Computed values

Within r2SCAN meta-GGA, C9H [C2/m] (remark: the magnetic order is undecided) is found to have a net magnetization of 0.01 μ_B/atom.